1. orthorhombic VZn₅Pt₃ (space group Imm2): HISS (remark: doubtful: the cell isn't fully relaxed) net moment 0.31 μB per atom
2. triclinic TaWS₃Te (space group P1), neutral W antisite on the S site (site 5 of 6), 24-atom simulation cell: HSE06 density of states within about 0.4 eV of the Fermi level 0.238 states/eV per atom
3. cubic MoCr₄Pt (space group F-43m), Fe on the Cr site, site fraction 1/16: LAK (remark: doubtful: it includes the strain energy of another functional's geometry) substitution energy 0.31 eV
4. V5Mo2, (100) film, about 9 Å thick ({332} on the underlying cubic axes), with Cr for the outermost V: HISS calculated band gap 0.00 eV
5. MgPbBr4 (space group P2/m), sheet, 1 layer: r2SCAN+rVV10 cleavage energy 0.17 J/m²
6. monoclinic Ba₂V₃O₉ (space group P2₁): r2SCAN+D3(BJ) calculated gap between filled and empty levels 0.826 eV
7. delafossite CuInO₂ (space group R-3m), Hf on the In site, site fraction 1/7: r2SCAN lattice constant a 3.325 Å, lattice constant c 17.43 Å, mean distance from the doped site to its 6 nearest neighbours 2.099 Å, change in volume per atom 1.095 %
8. cubic ScCoPtGa (space group F-43m): PBEsol energy of formation -0.72 eV per atom
9. tetragonal Zr₂TiNb₂N₅(110) (space group I4mm), thickness t = 6.6 Å: HSE12s (remark: doubtful: it includes the strain energy of another functional's geometry) surface energy 1.44 J/m²
10. orthorhombic Ni₃Al(100) (space group Pmmn), thickness t = 6.1 Å: PBEsol density of states within about 0.2 eV of the Fermi level 1.522 states/eV per atom
11. MgScCu2 (space group Fm-3m), Cd substituting for Mg, 1 in 8: SOGGA substitution energy -0.11 eV
12. tetragonal Sc₅GaTe₄(100) (space group I4/m), thickness t = 9.1 Å: mBEEF calculated band gap 0.00 eV
13. MgCd4Te5 (space group R3m): r2SCAN mean electron mass 0.11 electron masses
14. Zr2PtSi2 (space group Immm), (100) surface, 3.8 Å film: HSE12 calculated band gap 0.00 eV
15. tetragonal YbMnSb₂ (space group P4/nmm), neutral Mn-site vacancy, 32-atom host supercell, chemical potentials taken from the elemental phases: r2SCAN defect formation energy 0.70 eV
16. orthorhombic ordered CaHf₀.₅Zr₁.₅Ir₂ (space group C222): SevenNet-0 (machine-learned potential) energy of formation -0.63 eV per atom
17. Ca2MoN3 (space group P-1): vdW-DF-C09 mean electron mass 0.91 electron masses
18. monoclinic AgAuCl₄ (space group C2/c), 2D slab, 2L: r2SCAN+D3(BJ) (remark: doubtful) hole mass (harmonic mean over directions) 1.386 m_e
19. monoclinic RhTaO₄(001) (space group P2/c), thickness t = 10.2 Å: r2SCAN electron affinity 5.48 eV
20. CaMnC2O6 (space group R-3), Fe substituting for Mn, 1 in 4: PBEsol (remark: doubtful: two programs disagree under PBEsol) substitution energy 1.31 eV
21. monoclinic Ba₄GeTeI₂ (space group P2/m), Sb on the Ge site, site fraction 1/4: MS-B86bl (remark: doubtful: it includes the strain energy of another functional's geometry) substitution energy -1.31 eV
22. LaPdAgSn2 (space group P4/nmm): PBEsol volume 22.9 Å³ per atom
23. tetragonal Ti₂AlSn (space group P4/mmm): HSE06 density of states within about 0.4 eV of the Fermi level 0.478 states/eV per atom
24. monoclinic ScPb₂BiO₆ (space group P2₁/c), neutral Sc antisite on the Pb site, 40-atom host supercell, chemical potentials taken from the elemental phases: PBEsol (remark: doubtful) defect formation energy -4.78 eV
25. orthorhombic MoSeTe (space group Imm2), 2D slab, thickness 1 layer: rVV10 electron affinity 4.04 eV
26. Hf2MnO3 (space group P-62c): LDA density of states within about 0.4 eV of the Fermi level 0.343 states/eV per atom, largest spin moment on one atom 3.543 μB
27. tetragonal ordered ScRu₂Ga₀.₅Al₀.₅ (space group P4/mmm), Sn on the Ga site, site fraction 1/4: PET-OMAD-S (machine-learned potential) substitution energy -0.17 eV
28. monoclinic AuCu₂NiSn₂ (space group C2/m): r2SCAN+rVV10 volume 16.1 Å³ per atom
29. tetragonal YTi₂Al₄(100) (space group I4/mmm), thickness t = 6.8 Å: HISS calculated band gap 0.00 eV
30. Rh2ZnB (space group Cmcm): PBEsol (remark: without LO-TO splitting) top optical phonon 627 cm⁻¹
31. Ba2OFAt (space group C2/m), K substituting for Ba (5-fold site), 1 in 12: PBEsol calculated widest gap near the Fermi level 2.937 eV, calculated gap between filled and empty levels 0.000 eV
32. Ta7NbN4 (space group P3m1), neutral Ta interstitial, 48-atom cell: r2SCAN largest shift of a host atom 0.364 Å